At the HISS level, CuTaSn (P63/mmc) shows a calculated band gap of 0.00 eV.
At the PET-OMat-S (machine-learned potential) level, V4SiS8 (F-43m) shows a formation energy of -0.90 eV per atom.
According to OFR2, manganese diboride (P6_3/mmc) has a magnetic moment of 0.27 μB per atom. As measured, MnB2 (AlB2 type, P6/mmm) has a saturation moment per atom of 0.0633 μB.
According to r2SCAN meta-GGA, AgAuPtY (I-4m2) (+0.5% uniaxial strain along [001]) has a lowest optical phonon at the zone centre (negative if imaginary) of 87.29 cm⁻¹.